Calculated properties

Al10Fe2Y (Cmcm)
functional: DFT-PBE
magnetic moment per atom: 0.00 Bohr magnetons per atom

Co6TiSiGe5 (P6mm)
functional: DFT-r2SCAN
magnetic moment per atom: 0.28 Bohr magnetons per atom

CuCo3 (P-3m1), (11-20) in-plane biaxial strain of +1.5%
functional: DFT-PBEsol
magnetic moment per atom: 1.17 Bohr magnetons per atom

H2PbFe2As2O10 (C2/m), spins ferromagnetic
functional: PBEsol+U
magnetic moment per atom: 0.59 Bohr magnetons per atom

NdO (Fm-3m)
functional: DFT-HSE06
magnetic moment per atom: 1.79 Bohr magnetons per atom

CrMoGe2S2 (P2/m), (001) in-plane biaxial strain of -1.5%
functional: DFT-PBEsol
magnetic moment per atom: 0.00 Bohr magnetons per atom

Nb2CrCN2 (Immm), (001) in-plane biaxial strain of +2.4%
functional: DFT-PBEsol
magnetic moment per atom: 0.34 Bohr magnetons per atom

ZrVPt2Si2 (Pmn21), spins alternating (001) planes
functional: LAK
magnetic moment per atom: 0.00 Bohr magnetons per atom

AuCo9In2 (Cmmm), at 6 GPa
functional: DFT-r2SCAN
magnetic moment per atom: 1.30 Bohr magnetons per atom

PtCrRb4F12 (R-3m)
functional: DFT-PBE
magnetic moment per atom: 0.11 Bohr magnetons per atom

Sn2FeNaO6 (C2/c), ferromagnetic (001) planes stacked antiferromagnetically
functional: DFT-HSE06
magnetic moment per atom: 0.00 Bohr magnetons per atom

Ni3Co3FeMn (R-3m), (0001) in-plane biaxial strain of +1.6%
functional: DFT-r2SCAN
magnetic moment per atom: 1.70 Bohr magnetons per atom

VTi3O8 (P-4m2), under uniaxial strain of +3% in the [001] direction, other dimensions fixed
functional: DFT-PBE
magnetic moment per atom: 0.08 Bohr magnetons per atom

Ni2PtCo9 (P4/mmm)
functional: r²SCAN+rVV10
magnetic moment per atom: 1.54 Bohr magnetons per atom

Mo2VCsO8 (P-3m1), strained +4.5% in shear between [11-20] and [0001]
functional: PBEsol+U
magnetic moment per atom: 0.17 Bohr magnetons per atom

NbV2TiSe8 (Cmm2)
functional: DFT-PBEsol
magnetic moment per atom: 0.16 Bohr magnetons per atom